We ran DFT-HSE06 on zirconium substituting for hafnium paired with fluorine substituting for oxygen (Zr_Hf–F_O) in monoclinic hafnia in P2_1/c, No. 14 (in its lowest form at each charge) (remark: its two charges lie on unlike sites or axes; not checked against measurements) and found that its charge-state transition level (0/-1) referenced to the VBM is 5.61 eV, its dε(0/-1)/dP, referenced to the VBM is 11 meV/GPa and its pressure coefficient of the (0/-1) transition level relative to the conduction band, as depth below the CBM is -10 meV/GPa.
When a single Ni impurity atom in glassy SiOₓ with x = 1.75 (mean over cells' lowest sites) is calculated with r2SCAN+rVV10 on r2SCAN geometries (remark: not checked against measurements; the glass is a bond-switching model), the charge-state transition level (+2/+1) referenced to the VBM is 0.05 eV, the charge-state transition level (+1/0) referenced to the VBM is 1.55 eV and the charge-state transition level (0/-1) referenced to the VBM is 3.71 eV.
When an adatom of Al on free-standing monolayer SnS (puckered) is calculated with r2SCAN+rVV10 (remark: the same atoms are lower as another defect; an unsure charge correction; such values missed their lab check), the charge-state transition level (-1/-2) referenced to the VBM is 2.23 eV, the charge-state transition level (-1/-2) under the CBM is -0.36 eV and the (-1/-2) transition level referenced to vacuum is -2.72 eV.
When copper on the dysprosium site in cubic dysprosium(III) oxide (Wyckoff 8a site, 6-fold coordinated by O, mean neighbour distance 2.28 Å) is calculated with G₀W₀@r2SCAN + r2SCAN relaxation energies (remark: less sure for a partly filled d or f shell; the host's gap may be too narrow; not converged with the cell's size; not checked against measurements), the charge-state transition level (-1/-2) referenced to the VBM is 3.55 eV.
We ran HISS on an oxygen vacancy paired with carbon substituting for oxygen (V_O–C_O) in α-aluminum oxide (net spin 0 μB at charge +2 and 1 μB at charge +1, in a metastable form at charge +2) (remark: this method missed its lab check) and found that its charge-state transition level (+2/+1) referenced to the VBM is 3.17 eV and its charge-state transition level (+2/+1) under the CBM is 6.28 eV.
We ran DFT-HSE06 on interstitial Cr in B-Nb2O5 in C2/c (remark: a lower state may be missing; less sure for a partly filled d or f shell; the host's gap is unsure; this method missed its lab check) and found that its charge-state transition level (+5/+4) referenced to the VBM is 0.90 eV, its charge-state transition level (+5/+4) under the CBM is 3.18 eV, its charge-state transition level (+4/+3) referenced to the VBM is 1.34 eV, its charge-state transition level (+4/+3) under the CBM is 2.75 eV, its charge-state transition level (+1/0) referenced to the VBM is 4.06 eV and its charge-state transition level (+1/0) under the CBM is 0.02 eV.
We ran G₀W₀@r2SCAN + r2SCAN relaxation energies on palladium substituting for silicon (Pd_Si) in silicon carbodiimide nitride in Aea2, No. 41 (remark: less sure for a partly filled d or f shell; a charge may not be stable; an unsure finite-size correction; the carriers may be the host's own; the host's gap may be too narrow; not converged with the cell's size; not checked against measurements) and found that its charge-state transition level (-3/-4) referenced to the VBM is 6.45 eV.
When a nitrogen vacancy paired with hafnium substituting for aluminum (V_N–Hf_Al) in aluminum nitride (in its lowest form at each charge) is calculated with DFT-HSE06 (remark: not checked against measurements), the charge-state transition level (+1/0) referenced to the VBM is 3.36 eV, the dε(+1/0)/dP, referenced to the VBM is 3 meV/GPa and the pressure coefficient of the (+1/0) transition level relative to the conduction band, as depth below the CBM is 41 meV/GPa.